evGW@r2SCAN run on Sc3Cu3SiSe8 (space group P-4) finished: calculated VBM–CBM gap = 2.6 eV